{"formula": "ZnC4N4H2S6", "sg": "Pbcn, no. 60", "xc": "r²SCAN+rVV10", "electron mass (along c) [m_e]": 1.4, "electron mass (along b) [m_e]": 2.6, "electron mass (along a) [m_e]": 5.7}
{"formula": "Tl2Ba(CO3)2", "sg": "R-3m, no. 166", "xc": "r2SCAN meta-GGA", "electron effective mass [m_e]": 0.79}
{"formula": "ZrFe4In", "sg": "F-43m, no. 216", "xc": "r2SCAN meta-GGA", "plasma frequency [eV]": 2.81, "rms Fermi velocity [×10⁵ m/s]": 2.13, "resistivity times mean free path [×10⁻¹⁶ Ω m²]": 16.3, "spin polarisation of current [%]": 39}
{"formula": "RbCuHgF6", "sg": "Imma, no. 74", "xc": "r2SCAN meta-GGA", "theoretical least direct gap [eV]": 1.14, "theoretical band gap with spin-orbit coupling [eV]": 1.04}
{"formula": "Sc2TiRh5Si2", "sg": "P4/mbm", "xc": "r2SCAN meta-GGA", "electrons per atom (filled shells, Sc 3d)": 1.8, "band centre from the Fermi level (filled shells, Sc 3d) [eV]": -2.71, "electrons per atom (filled shells, Ti 3d)": 2.7, "band centre from the Fermi level (filled shells, Ti 3d) [eV]": -2.42, "electrons per atom (filled shells, Rh 4d)": 8.4, "band centre from the Fermi level (filled shells, Rh 4d) [eV]": -3.25}
{"formula": "Hf3Ni4Bi2Sb2", "sg": "I-42m, no. 121", "xc": "r2SCAN meta-GGA", "electron density of states mass [m_e]": 0.46, "effective density of conduction states at 300 K [per cm³]": 8e+18, "distance to the next conduction band [eV]": 0.09, "hole mass [m_e]": 0.57, "hole density of states mass [m_e]": 1.7, "effective density of valence states at 300 K [per cm³]": 5.4e+19}
{"formula": "SrZnPH", "sg": "P4/nmm, no. 129", "xc": "r2SCAN meta-GGA", "mean Bader basin volume (Sr) [Å³]": 18.6, "mean Bader basin volume (Zn) [Å³]": 13.3, "mean Bader basin volume (P) [Å³]": 27.7, "mean Bader basin volume (H) [Å³]": 11.9}
{"formula": "LiEuAs2O7", "sg": "P1, no. 1", "xc": "r2SCAN meta-GGA", "hole mass (at 19° from [101]) [m_e]": 3.4, "hole mass (at 19° from [01−1]) [m_e]": 6.7, "hole mass (at 4° from [1−1−1]) [m_e]": 36}